Simulation summary

According to r2SCAN ΔSCF, a Zn-site vacancy next to a Zn-site vacancy in zincblende zinc selenide (space group F-43m, no. 216) (charge -2, atom: Se with 1 Se at 2.44 Å and 2 Zn at 2.49 Å, 1.9 Å from the defect) (remark: such values missed their lab check, which had only other elements) has an initial-state part of the Se 3d shift (relative to the perfect crystal) of 0.02 eV.